DFT results

Compound & Space group & Theory & net spin moment [μB/atom] \\
\hline
Ba$_{2}$VPtO$_{6}$ & Fm-3m & PBE+U & 0.08 \\